crystal & space group & case & theory & remark & result \\
\hline
orthorhombic SnGeSi$_{6}$ & Pmm2, No. 25 & [010], [001] shear strain component = +3% & LDA & - & E$_{strained}$ − E$_{unstrained}$ 4.087 meV per atom; shear stress 2.051 GPa \\
tetragonal SnC (tin carbide) & P4$_{2}$/mnm, No. 136 & +1% strain applied along the [001] axis & r²SCAN+D3(BJ)-ATM & - & lowest q = 0 optical phonon frequency ν$_{opt}$ (minus sign if imaginary) 47.74 1/cm \\
tetragonal ZnCd$_{4}$Se$_{5}$ (zinc cadmium selenide) & I$\bar{4}$, No. 82 & - & r2SCAN & without LO-TO splitting & maximum zone-center phonon frequency (no LO-TO splitting) 201 1/cm \\
tetragonal Hf$_{2}$TiSb (hafnium titanium antimonide) & P4/mmm, No. 123 & - & PBEsol & - & average DOS within approximately ±0.2 eV of the Fermi level 1.320 states/eV per atom; Fermi velocity averaged over the Fermi surface 2.162 10⁵ m/s; spin polarization around the Fermi energy -4.38 %; polycrystalline shear modulus in the Voigt-Reuss-Hill approximation 56.97 GPa; E$_{Hill}$ 147.8 GPa; elastic tensor component C$_{11}$ 164.7 GPa \\